Computed values

bare cubic TaN(100), distorted, surface Ta atom (bonded to 5 N, and to Zn and C of the adsorbate; 0.6 Å below the adsorbate-free surface's top heavy atom; one of 2 alike) beside intact adsorbed ZnEt2, coverage 0.65 per nm² by RPBE ΔSCF on r2SCAN+rVV10 geometries (remark: its lab check passed, but had no case like this; the thin slab distorts; the surface is metastable, as it has a lower form; the slab is probably too thin, so it may be 0.4 eV off) → XPS chemical shift of Ta 4f7/2 from the substrate component -0.18 eV